Crystal & Space group & Theory & Remark & Magnetization M [μ_B/atom] \\
\hline
Sn$_{4}$TeS$_{3}$ & Pm, #6 & optB86b-vdW & - & 0.00 \\
Ga8Al7BiAs8P8 & P1 & HSEsol & - & 0.00 \\
Hf$_{3}$CuN$_{2}$ & P6$_{3}$/mmc, #194 & DFT-r2SCAN & - & 0.00 \\
BeRu$_{2}$Ta & Fm$\bar{3}$m, #225 & DFT-r2SCAN & - & 0.00 \\
AlFe$_{3}$Sc$_{2}$ & P6$_{3}$/mmc, #194 & DFT-r2SCAN & - & 0.00 \\
LuCuSi & P63/mmc & DFT-r2SCAN & - & 0.00 \\
Ga$_{15}$CoSi$_{16}$O$_{48}$ & P31m, #157 & DFT-r2SCAN & the magnetic order is undecided & 0.03 \\
Bi$_{2}$Ag$_{4}$O$_{5}$ & Pnna, #52 & r2SCAN+rVV10 & - & 0.00 \\
BiInSr & Pnma, #62 & r2SCAN+rVV10 & - & 0.00 \\
La3O3Se & C2/m & r2SCAN+rVV10 & the magnetic order is undecided & 0.14 \\
W$_{7}$NbSr$_{24}$O$_{48}$ & P$\bar{1}$, #2 & r2SCANh & the magnetic order is undecided & 0.01 \\
inverse perovskite InLa$_{3}$N & - & DFT-r2SCAN & - & 0.00 \\
Cu$_{7}$Si & Fm$\bar{3}$m, #225 & r2SCAN+rVV10 & - & 0.00 \\
Cd$_{5}$OS$_{4}$ & I$\bar{4}$m2, #119 & DFT-HSE06 & - & 0.00 \\
CoZn$_{23}$Cd$_{8}$Te$_{32}$ & P$\bar{4}$2m, #111 & r2SCAN+rVV10 & - & 0.00 \\
Y$_{4}$As$_{3}$ & R$\bar{3}$m, #166 & r2SCAN+D4 & - & 0.00 \\
Mn2Ni & Immm & DFT-r2SCAN & - & 0.00 \\
CuBi$_{16}$Sr$_{7}$O$_{48}$ & C2/m, #12 & DFT-HSE06 & the magnetic order is undecided & 0.01 \\
MnV$_{12}$Ge$_{3}$ & Pmmm, #47 & DFT-r2SCAN & - & 0.06 \\
KCuO & I4/mmm & r2SCAN+U & - & 0.00 \\
TlPt$_{5}$As & P4/mmm, #123 & DFT-PBEsol & - & 0.00 \\
PtTe5 & P2/m & r2SCAN+rVV10 & - & 0.00 \\
Au$_{2}$CoO$_{5}$ & C2, #5 & DFT-r2SCAN & - & 0.06 \\
Co$_{2}$Fe$_{3}$ & R$\bar{3}$m, #166 & DFT-r2SCAN & - & 2.43 \\